{"compound": "w-AlN", "system": "N-N pair (N_i–N_i), charge +1, spin 1/2, about C1 symmetry, nucleus: Al with 4 N at 1.87 to 1.88 Å, 2.66 Å from the atom with the most spin", "method": "HSE06", "aluminum-27 nuclear quadrupole coupling eQV_zz/h [MHz]": 5.07, "EFG asymmetry (Vxx − Vyy)/Vzz": 0.85, "Voronoi spin population of the atom [electrons]": 0.006, "atomic s spin population ρs (PAW sphere) [electrons]": 0.002, "p contribution to the site's PAW-sphere spin magnetisation [electrons]": 0.003, "d-projected spin magnetization within the atom's PAW sphere [electrons]": 0.002}
{"compound": "α-Al2O3", "system": "Zr-La pair (ZrAl–LaAl), charge 0, spin 1/2, about C3 symmetry, nucleus: Al with 6 O at 1.84 to 2.01 Å, 3.56 Å from the atom with the most spin, mean of 3 alike", "method": "HSE06", "aluminum-27 nuclear quadrupole coupling eQV_zz/h [MHz]": -4.51, "EFG asymmetry (Vxx − Vyy)/Vzz": 0.64, "Voronoi spin population of the atom [electrons]": 0.001, "p contribution to the site's PAW-sphere spin magnetisation [electrons]": 0.001}
{"compound": "cubic Y2O3", "space_group": "Ia-3", "system": "Al on Y's site next to N on O's site, charge 0, spin 1/2, on the Y site with 6 O at a mean 2.28 Å, about C1 symmetry, nucleus: Al with 3 O at 1.84 to 1.88 Å and 1 N at 1.95 Å, part of the defect, 1.95 Å from the atom with the most spin", "method": "PBEsol on HSE06 geometries", "aluminum-27 nuclear quadrupole coupling eQV_zz/h [MHz]": -5.40, "Voronoi spin population of the atom [electrons]": -0.005}
{"compound": "3C-SiC", "system": "B-Al pair (BC–AlSi), 3C polytype, charge -1, spin 1/2, about C3v symmetry, nucleus: Al with 3 C at 1.96 Å and 1 B at 2.13 Å, part of the defect, 2.13 Å from the atom with the most spin", "method": "PBEsol on HSE06 geometries", "aluminum-27 nuclear quadrupole coupling eQV_zz/h [MHz]": 9.48, "Voronoi spin population of the atom [electrons]": 0.130}